First-principles data

[r²SCAN on r²SCAN+rVV10 geometries] bare TiN(100) surface, Si atom (in C3H10NSi; bonded to N and 3 C) of the adsorbed product of the step SiMe3(NHSiMe3) → SiMe3* + NHSiMe3*, coverage 0.86 per nm² (remark: the program warned about the relaxation's electronic state; the product may have lower forms): Bader charge of Si (ground state) = 2.87 e
[r2SCAN] 4H-SiC (No. 186), complex formed by a vanadium-on-silicon substitution and a beryllium-on-silicon substitution, 4H polytype, charge -1, on the Si site with 4 C at 1.88 to 1.89 Å and the Si site with 4 C at 1.89 to 1.90 Å: Bader charge of Si (mean over 2 atoms 3.4 Å from the defect's centre) = 2.73 e, Bader charge of Si (one atom 3.7 Å from the defect's centre) = 2.73 e, Bader charge of Si (mean over 2 atoms 4.0 Å from the defect's centre) = 2.73 e, Bader charge of Si (mean over 2 atoms 4.3 Å from the defect's centre) = 2.73 e
[r²SCAN on r²SCAN+rVV10 geometries] Si(110), with one H on each top Si atom, surface Si atom (bonded to 3 Si, and to O of the adsorbate; level with the adsorbate-free surface's top heavy atom) beside reacted HCOOH (turned into CH3O2 (with H from the slab, on Si)), coverage 0.80 per nm² (remark: other products may be lower): Bader charge of Si (ground state) = 0.88 e, Bader charge of Si (with the core hole, counting its charge) = -0.36 e
[r²SCAN on r²SCAN+rVV10 geometries] bare α-quartz SiO2(0001), closed by siloxane bridges, surface Si atom (bonded to 3 O, and to N of the adsorbate; 0.5 Å below the adsorbate-free surface's top heavy atom) beside the adsorbed product of the step Hf(NEtMe)4 → Hf(NEtMe)3* + NEtMe*, coverage 0.70 per nm² (remark: the product may have lower forms): Bader charge of Si (ground state) = 3.17 e